Calculated properties

wolframite-type GaO<sub>4</sub>Ta, vacancy on the Ta sublattice (V<sub>Ta</sub>)
functional: r2SCAN with HSE06 band edges
remark: further charges may be stable
(3+/2+) triple donor level above the valence band: 0.98 eV
(3+/2+) triple donor level below the conduction band: 4.17 eV
(2+/0) transition level above the valence band: 1.26 eV
(2+/0) transition level below the conduction band: 3.88 eV
(0/1-) acceptor level above the valence band: 2.04 eV
(0/1-) acceptor level below the conduction band: 3.11 eV

monoclinic CaF<sub>5</sub>In (space group C2/c), interstitial H atom (H<sub>i</sub>)
functional: r2SCAN with HSE06 band edges
emission linewidth at room temperature for hole capture by the 0 charge state: 0.95 eV

(010)-oriented columbite MgNb<sub>2</sub>O<sub>6</sub> surface, top layer 6 O, then Mg
functional: r²SCAN
theoretical band gap at the surface: 4.11 eV

rhombohedral AlCdSSb (space group R3m), Ni substitutional on Al (Ni<sub>Al</sub>)
functional: r2SCAN+rVV10 with HSE06 band edges
unpaired electron number in the q = 0 state: 1
unpaired electron number in the q = -1 state: 2

(010)-oriented orthorhombic FeO<sub>4</sub>V surface (space group Cmcm), top layer half a layer of Fe, then 2 O, from the bulk band edges
functional: HSE06
EA: 5.8 eV

Y2NS (space group R-3m), (0001) surface, ending in half a plane of S over Y
functional: r²SCAN
vertical relaxation of surface sulfur (negative towards the centre of the slab): -0.12 Å

monoclinic HfO<sub>2</sub>, interstitial Cr atom (Cr<sub>i</sub>)
functional: HSE06
(1+/0) donor level above the valence band: 5.08 eV
(1+/0) donor level below the conduction band: 0.63 eV
(0/1-) acceptor level above the valence band: 5.32 eV
(0/1-) acceptor level below the conduction band: 0.39 eV

MgZn7O8 (space group Cm), Co on Mg's site
functional: r2SCAN with HSE06 band edges
unpaired electron number in the q = +2 state: 5
unpaired electron number in the q = +1 state: 4
unpaired electron number in the q = 0 state: 3

hexagonal GeMn<sub>3</sub>, neutral vacancy on the Ge sublattice (V<sub>Ge</sub>), Ge-rich
functional: r²SCAN
remark: ends as Mn on Ge's site beside a vacancy of Mn
formation enthalpy: 1.9 eV

(116)-oriented tetragonal Ga<sub>10</sub>IrLa<sub>2</sub> surface (space group I4/mmm), top layer Ga, then 3 Ga
functional: r²SCAN
vertical relaxation of surface gallium (negative towards the centre of the slab): 0.01 Å

InGaZnO4 (space group P2/m), P migration by the interstitial mechanism, ordered crystalline, charge +5
functional: HSE06
remark: In r2SCAN a form with the displaced host atom further from the guest, or the host further rearranged, lies up to 0.3 eV below the lowest compact form
migration energy (E<sub>m</sub>) parallel to [0 1 0]: 2.49 eV

inverse spinel magnesium gallate (space group P4122, #91), samarium at the magnesium position
functional: r2SCAN with HSE06 band edges
remark: further charges may be stable; 4f levels left out
(1+/0) donor level above the valence band: 4.71 eV
(1+/0) donor level below the conduction band: 0.04 eV

NdSF (space group P4/nmm), interstitial F, in the growth that favours it most
functional: r2SCAN with HSE06 band edges
formation energy with the Fermi level at midgap: 2.24 eV

Mg2Ga (space group P-62c), (10-10) surface, ending in Mg over Mg and 2 Ga
functional: r²SCAN
isotropic part of the surface stress tensor (positive for tension): 1.4 N/m

SnS2 (space group Fd-3m), P on S's site
functional: r2SCAN with HSE06 band edges
remark: further charges may be stable
unpaired electron number in the q = +3 state: 0.00
unpaired electron number in the q = 0 state: 1
unpaired electron number in the q = -1 state: 0.00

(110)-oriented orthorhombic BaGe<sub>2</sub>Ni<sub>2</sub> surface (space group Pnma), top layer Ge, then Ba
functional: r²SCAN
E<sub>surf</sub>: 0.9 J m-2

(101)-oriented tetragonal Nb<sub>5</sub>O<sub>9</sub>Sr<sub>2</sub> surface (space group P4/mmm), top layer 2 O, then Nb<sub>2</sub>O<sub>2</sub>
functional: r²SCAN
workfunction: 3.7 eV

h-BN (space group P6<sub>3</sub>/mmc), vacancy on the N sublattice (V<sub>N</sub>)
functional: DD-RSH-CAM
(1+/0) donor level above the valence band: 4.07 eV
(1+/0) donor level below the conduction band: 2.67 eV
(0/1-) acceptor level above the valence band: 5.19 eV
(0/1-) acceptor level below the conduction band: 1.54 eV

Ge<sub>0.619</sub>Si<sub>0.381</sub>O<sub>2</sub> (space group P4<sub>2</sub>/mnm), random alloy
functional: r²SCAN
ΔH<sub>f</sub>: -2.2 eV atom⁻¹

(01-12)-oriented ilmenite-type CdO<sub>3</sub>Sn surface, top layer O, then O and Cd, from the bulk band edges
functional: HSE06
ionisation energy: 7.5 eV

AgCd2AlTe4 (space group I-42m), Si on Al's site
functional: r2SCAN+rVV10 with HSE06 band edges
(1+/0) donor level above the valence band: 1.50 eV
(1+/0) donor level below the conduction band: 0.33 eV
(0/1-) acceptor level above the valence band: 1.50 eV
(0/1-) acceptor level below the conduction band: 0.32 eV

Nb4Ni2N (space group Fd-3m), dilute Mn solute
functional: r²SCAN
remark: it replaces Ni
enthalpy of dissolution per solute atom at saturation: -0.03 eV
misfit volume ΔV: 2.7 Å³ per solute atom
magnetic moment m of the solute: 3.2 Bohr magnetons

monoclinic AlO<sub>4</sub>Ta (space group C2/m), vacancy on the Al sublattice (V<sub>Al</sub>)
functional: r2SCAN with HSE06 band edges
remark: further charges may be stable
unpaired electron number in the q = +1 state: 2
unpaired electron number in the q = -1 state: 0.00
unpaired electron number in the q = -2 state: 1
unpaired electron number in the q = -3 state: 0.00

triclinic HInO<sub>4</sub>Se (space group P-1), Ni substitutional on In (Ni<sub>In</sub>), site multiplicity 2, Wyckoff letter i, coordinates 0.11, 0.02, 0.19
functional: r2SCAN with HSE06 band edges
remark: further charges may be stable
ZPL of the conduction-band-to-defect transition (initial charge state 0): 3.44 eV
lattice reorganization energy λ (e⁻ capture, initial q = 0): 0.95 eV
average vibrational quantum for electron capture by a centre of charge 0: 75 meV
lower bound on the electron–phonon coupling strength (Huang–Rhys S) for electron capture at defect charge 0: 12.6
classical barrier height E<sub>b</sub> for radiationless electron capture at defect charge 0: 1.64 eV
emission peak energy for radiative electron capture in charge state 0: 2.49 eV